| crystal | symmetry | case | theory | remark | ΔH_f [eV atom⁻¹] |
|---|---|---|---|---|---|
| ordered Hf0.5Zr0.5TiPd | I4/mmm | I4/mmm order with 80% unlike pairs | r²SCAN | - | -0.47 |
| BSe | R-3m | - | rev-vdW-DF2 | - | -0.16 |
| Mn3Sn | P6_3/mmc | - | MACE-MPA-0 (machine-learned potential) | - | 0.09 |
| CdIn2SnAs3P | P1 | - | SOGGA11 | doubtful: it includes the strain energy of another functional's geometry | -0.11 |
| ordered ZrNBr0.25Cl0.25I0.5 | Aem2 | - | rev-vdW-DF2 | - | -1.80 |
| Co2AlSi2 | P-3m1 | - | RPA@r²SCAN | - | -0.38 |
| TlCu2InCl6 | R-3 | - | HSE | - | -0.96 |
| MnPt6Ni5 | Immm | - | GGA-PBEsol | - | -0.14 |
| Zn2EuSb2 | P-3m1 | - | r²SCAN | - | -0.60 |
| NaHgPbSb | F-43m | - | r²SCAN | - | -0.22 |
| RuCo2AgCu4 | R-3m | - | GGA-PBEsol | - | 0.35 |
| TiPd | P4/nmm | - | PET-OMat-S (machine-learned potential) | - | -0.53 |